First-principles data

According to DFT (PBE), CsKNO8I in No. 119 (remark: doubtful: the cell and its end members may not have kept one structure) has an energy of mixing from Cs2NO8I and K2NO8I in the I-4m2 structure of -0.117 meV/atom.